1. gaseous SF⁺, triplet, cation of: sulfur monofluoride: ωB97X-D3(BJ) d(S–F) 1.506 Å
2. one Ru atom on a free-standing trigonal-prismatic (1H) WS$_{2}$ monolayer missing one S atom from its upper face: rev-vdW-DF2 on r2SCAN+rVV10 geometries (remark: not checked against measurements) through-sheet diffusion barrier from above, starting at the landing site 4.66 eV, bottom-to-top penetration barrier (E$_{b}$) from the as-landed adsorbed state 2.60 eV